Simulation summary

We ran B3LYP-D4/C-PCM with no outer waters on aqueous [MoO2(C4H3O5)(OH)]²⁻ (distorted octahedral, singlet, ligand bound by 1 alcohol O and 2 carboxyl O; ligand, in any protonation state: L-malate) and found that its O-H bond distance (most positive H) is 0.972 angstrom, its zero-point energy is 250.4 kJ mol⁻¹ and its coordination number of the Mo center is 6. We ran B3LYP-D4/C-PCM with no outer waters on [Cu(C2O4)(H2O)4] in water (octahedral, doublet, ligand bound by 2 carboxyl O; ligand, in any protonation state: oxalate) and found that its O-H bond distance (most positive H) is 0.972 angstrom, its zero-point energy is 319.9 kJ mol⁻¹ and its coordination number of the Cu center is 6. We ran B3LYP-D4/C-PCM with no outer waters on [Hg(NH3)(H2O)5]2+ (solvent: water) (singlet state, distorted octahedral geometry) and found that its O-H bond distance (most positive H) is 0.973 angstrom, its zero-point energy is 409.2 kJ mol⁻¹ and its coordination number of the Hg center is 6. We ran B3LYP-D4/C-PCM with no outer waters on Ni(C7H5O2)(H2O)5⁺ (aq) (octahedral, triplet, ligand bound by 1 carboxyl O; ligand, in any protonation state: benzoate) and found that its O-H bond distance (most positive H) is 0.971 angstrom, its zero-point energy is 598.7 kJ mol⁻¹ and its coordination number of the Ni center is 6. We ran B3LYP-D4/C-PCM with no outer waters on the triply charged cation [ZrF(H2O)7]³⁺ in water (trigonal dodecahedral, S = 0) and found that its O-H bond distance (most positive H) is 0.972 angstrom, its zero-point energy is 468.1 kJ mol⁻¹ and its coordination number of the Zr center is 8. When [Ce(C3H3O4)(OH)(H2O)6]2+ (solvent: water) (square antiprismatic, singlet, ligand bound by 1 carboxyl O, protonated at carboxyl O; ligand, in any protonation state: malonate) is calculated with B3LYP-D4/C-PCM with no outer waters, the O-H bond distance (most positive H) is 0.971 angstrom, the zero-point energy is 584.8 kJ mol⁻¹ and the coordination number of the Ce center is 8. When aqueous [MgCl(OH)(H2O)4] (octahedral, singlet) is calculated with B3LYP-D4/C-PCM with no outer waters, the O-H bond distance (most positive H) is 0.970 angstrom, the zero-point energy is 286.6 kJ mol⁻¹ and the coordination number of the Mg center is 6. When [As(OH)3] in water (trigonal-pyramidal coordination, total spin 0) is calculated with B3LYP-D4/C-PCM with no outer waters, the O-H bond distance (most positive H) is 0.972 angstrom, the zero-point energy is 103.4 kJ mol⁻¹, the harmonic vibrational wavenumber of the in-phase As–ligand stretch is 636 cm^-1 and the coordination number of the As center is 3. We ran B3LYP-D4/C-PCM with no outer waters on Cu(C4H4NO2)(H2O)4⁺ (aq) (square pyramidal, doublet, ligand bound by 1 amide N; ligand, in any protonation state: succinimidate) and found that its O-H bond distance (most positive H) is 0.972 angstrom, its zero-point energy is 474.7 kJ mol⁻¹ and its coordination number of the Cu center is 5. When [Si(C2O4)(OH)3]⁻(aq) (trigonal bipyramidal, singlet, ligand bound by 2 carboxyl O; ligand, in any protonation state: oxalate) is calculated with B3LYP-D4/C-PCM with no outer waters, the O-H bond distance (most positive H) is 0.969 angstrom, the zero-point energy is 187.5 kJ mol⁻¹ and the coordination number of the Si center is 5. When aqueous [Co(C2H7NO)(OH)(H2O)3]⁺ (octahedral, quartet, ligand bound by 1 alcohol OH and 1 amine N, protonated at coordinated alcohol O; ligand, in any protonation state: ethanolamine) is calculated with B3LYP-D4/C-PCM with no outer waters, the O-H bond distance (most positive H) is 0.971 angstrom, the zero-point energy is 487.9 kJ mol⁻¹ and the coordination number of the Co center is 6. When [CrCl2(OH)2(H2O)2]⁻(aq) (oct., spin mult. 4) is calculated with B3LYP-D4/C-PCM with no outer waters, the O-H bond distance (most positive H) is 0.972 angstrom, the zero-point energy is 202.2 kJ mol⁻¹ and the coordination number of the Cr center is 6. We ran B3LYP-D4/C-PCM with no outer waters on aqueous [CeF2(H2O)6]²⁺ (dodecahedral, singlet) and found that its O-H bond distance (most positive H) is 0.972 angstrom, its zero-point energy is 385.8 kJ mol⁻¹ and its coordination number of the Ce center is 8. We ran B3LYP-D4/C-PCM with no outer waters on Co(OH)(H2O)5⁺ (aq) (oct., spin mult. 4) and found that its O-H bond distance (most positive H) is 0.971 angstrom, its zero-point energy is 350.6 kJ mol⁻¹ and its coordination number of the Co center is 6. When [TiO(HPO4)(H2O)4] in water (distorted octahedral, singlet, ligand bound by 1 phosphoryl O, protonated at phosphoryl O; ligand, in any protonation state: phosphate) is calculated with B3LYP-D4/C-PCM with no outer waters, the O-H bond distance (most positive H) is 0.971 angstrom, the zero-point energy is 342.1 kJ mol⁻¹ and the coordination number of the Ti center is 6. We ran B3LYP-D4/C-PCM with no outer waters on [NbO(C6H5O2)(OH)2(H2O)] in water (distorted octahedral, singlet, ligand bound by 1 phenolic O and 1 phenolic OH, protonated at coordinated phenolic O; ligand, in any protonation state: catecholate) and found that its O-H bond distance (most positive H) is 0.971 angstrom, its zero-point energy is 398.5 kJ mol⁻¹ and its coordination number of the Nb center is 6. We ran B3LYP-D4/C-PCM with no outer waters on [Cr(OH)(H2O)5]2+ (solvent: water) (oct., spin mult. 4) and found that its O-H bond distance (most positive H) is 0.974 angstrom, its zero-point energy is 363.7 kJ mol⁻¹ and its coordination number of the Cr center is 6. We ran B3LYP-D4/C-PCM with no outer waters on [Mn(NH2OH)(H2O)5]2+ (solvent: water) (octahedral, sextet, ligand bound by 1 O on N, protonated at amine N; ligand, in any protonation state: hydroxylamine) and found that its O-H bond distance (most positive H) is 0.971 angstrom, its zero-point energy is 428.3 kJ mol⁻¹ and its coordination number of the Mn center is 6. We ran B3LYP-D4/C-PCM with no outer waters on [InBr(H2O)5]2+ (solvent: water) (octahedral, spin multiplicity 1) and found that its O-H bond distance (most positive H) is 0.974 angstrom, its zero-point energy is 327.6 kJ mol⁻¹ and its coordination number of the In center is 6. We ran B3LYP-D4/C-PCM with no outer waters on aqueous [Pt(NH3)(OH)(H2O)2]⁺ (square planar, singlet) and found that its O-H bond distance (most positive H) is 0.974 angstrom, its zero-point energy is 271.6 kJ mol⁻¹ and its coordination number of the Pt center is 4.